ZnCu₃Ag₂ [No. 123] by PET-OMat-S (machine-learned potential) → lowest optical phonon at the zone centre (negative if imaginary) 77.06 cm⁻¹
ScAsO3 [R3m] by r2SCAN+D3(BJ)-ATM → lowest optical phonon at the zone centre (negative if imaginary) 180.6 cm⁻¹, mean electronic relative permittivity 3.764, long-wavelength refractive index (mean over directions) 1.940, birefringence (extraordinary less ordinary index) -0.127